[rev-vdW-DF2] atomic O adsorbed on Mo(110) precovered with 1.1 PhEt per nm², 1.75 nm² cell, PhEt: ethylbenzene: minimum adsorbate–surface O–Mo distance = 2.05 Å
[rev-vdW-DF2] O adatom on clean β-Mo2N(001), θ = 0.69 nm⁻² (remark: the surface is metastable, as it has a lower form): shortest O-Mo bond length between adsorbate and surface = 2.00 Å